L21 TbAg2In
functional: PBE
formation energy: -0.38 eV/atom

CsLiMgI4 (space group I-4)
functional: r2SCAN
net magnetic moment: 0.00 μB/atom